Computed values

ordered ZnS0.5Te0.5 [#156], ε_biax = -2.25% in the (11-20) plane, all other strains zero | GGA-PBEsol (remark: doubtful: the gap is so narrow that the bands may be inverted) | harmonic average of the effective mass of holes over crystal directions: 0.244 m0
ordered Ga0.5In0.5P [#156] | PET-OMAD-S (machine-learned potential) | mean atomic volume: 22.8 A^3/atom